Computed values

LAK + Boltzmann transport with a constant mean free path run on hexagonal ZrRuP, r2SCAN structure (remark: not checked against measurements) finished: orbital magnetoresistance with the field perpendicular to the current (three-axis average, field × mean free path = 100 T nm) = 2.4 %, orbital magnetoresistance with the field perpendicular to the current (three-axis average, field × mean free path = 1000 T nm) = 55 %, longitudinal orbital MR (three-axis average, field × mean free path = 100 T nm) = 1.2 %, longitudinal orbital MR (three-axis average, field × mean free path = 1000 T nm) = 27 %
LAK + Boltzmann transport with a constant mean free path run on Hf5ZnSb3 (#193), r2SCAN structure (remark: not checked against measurements) finished: orbital magnetoresistance with the field perpendicular to the current (three-axis average, field × mean free path = 100 T nm) = 4.6 %, orbital magnetoresistance with the field perpendicular to the current (three-axis average, field × mean free path = 1000 T nm) = 67 %, longitudinal orbital MR (three-axis average, field × mean free path = 100 T nm) = 2.5 %, longitudinal orbital MR (three-axis average, field × mean free path = 1000 T nm) = 29 %
r2SCAN + Boltzmann transport with a constant mean free path run on ScCd7 (#63), r2SCAN structure, axes a < c < b (remark: not checked against measurements) finished: orbital magnetoresistance with the field perpendicular to the current (three-axis average, field × mean free path = 100 T nm) = 4.3 %, orbital magnetoresistance with the field perpendicular to the current (three-axis average, field × mean free path = 1000 T nm) = 84 %, longitudinal orbital MR (three-axis average, field × mean free path = 100 T nm) = 2.3 %, longitudinal orbital MR (three-axis average, field × mean free path = 1000 T nm) = 35 %
r2SCAN + Boltzmann transport with a constant mean free path run on VRh3 (#221), r2SCAN structure (remark: not checked against measurements) finished: orbital magnetoresistance with the field perpendicular to the current (three-axis average, field × mean free path = 100 T nm) = 0.45 %, orbital magnetoresistance with the field perpendicular to the current (three-axis average, field × mean free path = 1000 T nm) = 23 %, longitudinal orbital MR (three-axis average, field × mean free path = 100 T nm) = 0.070 %, longitudinal orbital MR (three-axis average, field × mean free path = 1000 T nm) = 1.6 %
r2SCAN+SOC + Boltzmann transport with a constant mean free path run on YPtSn (#62), r2SCAN structure, axes b < a < c (remark: not checked against measurements) finished: orbital magnetoresistance with the field perpendicular to the current (three-axis average, field × mean free path = 100 T nm) = 3.2 %, orbital magnetoresistance with the field perpendicular to the current (three-axis average, field × mean free path = 1000 T nm) = 81 %, longitudinal orbital MR (three-axis average, field × mean free path = 100 T nm) = 1.3 %, longitudinal orbital MR (three-axis average, field × mean free path = 1000 T nm) = 22 %
LAK + Boltzmann transport with a constant mean free path run on LaAuAl3 (#107), r2SCAN structure (remark: not checked against measurements) finished: orbital magnetoresistance with the field perpendicular to the current (three-axis average, field × mean free path = 100 T nm) = 0.61 %, orbital magnetoresistance with the field perpendicular to the current (three-axis average, field × mean free path = 1000 T nm) = 22 %, longitudinal orbital MR (three-axis average, field × mean free path = 100 T nm) = 0.20 %, longitudinal orbital MR (three-axis average, field × mean free path = 1000 T nm) = 7.0 %
PBEsol + Boltzmann transport with a constant mean free path run on LuPt (#62), r2SCAN structure, axes b < c < a (remark: not checked against measurements) finished: orbital magnetoresistance with the field perpendicular to the current (three-axis average, field × mean free path = 100 T nm) = 1.9 %, orbital magnetoresistance with the field perpendicular to the current (three-axis average, field × mean free path = 1000 T nm) = 48 %, longitudinal orbital MR (three-axis average, field × mean free path = 100 T nm) = 1.1 %, longitudinal orbital MR (three-axis average, field × mean free path = 1000 T nm) = 23 %
PBEsol + Boltzmann transport with a constant mean free path run on BaIrP (#198), r2SCAN structure (remark: not checked against measurements) finished: orbital magnetoresistance with the field perpendicular to the current (three-axis average, field × mean free path = 100 T nm) = 0.98 %, orbital magnetoresistance with the field perpendicular to the current (three-axis average, field × mean free path = 1000 T nm) = 47 %, longitudinal orbital MR (three-axis average, field × mean free path = 100 T nm) = 0.46 %, longitudinal orbital MR (three-axis average, field × mean free path = 1000 T nm) = 14 %